First-principles data

Crystal  Case  Theory  Remark  Result
clean Cu(100)  C atom (bonded to 3 F and C; one of 2 alike) of intact adsorbed hexafluoroacetylacetone (enol), adsorbate coverage of 0.99 per nm²  r2SCAN ΔSCF on r2SCAN+rVV10 geometries  its lab check passed, but had no case like this  BE(C 1s) relative to the Fermi edge with single-line experimental calibration 291.42 eV
surface-fluorinated (-111)-oriented monoclinic HfO₂ (fluorine areal density 18.3 nm⁻²)  surface F atom (bonded to Hf; 0.5 Å below the adsorbate-free surface's top heavy atom) beside intact adsorbed XeF2, adsorbate coverage of 0.76 per nm²  r2SCAN+rVV10  the surface is metastable, as it has a lower form; a bond of the surface opens  F–Hf bond length 1.91 Å
vapor-phase conversion of RhF₆ and BCl₃ into RhClF₅ and BCl₂F by exchange of ligands  -  transition-state theory with Eckart tunneling on ωB97M-V//ωB97X-D3(BJ)  not checked against measurements; in ωB97M-V at 300 °C it's limited by collisions, so only an upper bound; overstated, as the saddle lies below the reactants; the pair may be trapped as a complex  log₁₀ reaction probability per collision (100 °C, high-pressure limit) 0.0; log₁₀ reaction probability per collision (200 °C, high-pressure limit) 0.0; log₁₀ reaction probability per collision (300 °C, high-pressure limit) 0.0; log₁₀ reaction probability per collision (400 °C, high-pressure limit) 0.0
silicon-I  defect pair of Se on a lattice site and F at an interstitial site, charge 0, spin 1/2, about Cs symmetry, nucleus: Si with 3 Si at 2.34 Å and 1 Se at 2.41 Å, 4.15 Å from the atom with the most spin  r2SCAN on HSE06 geometries  probably depends on the cell's size; sensitive to the k-mesh  N↑ − N↓ in the atom's Voronoi cell 0.065 electrons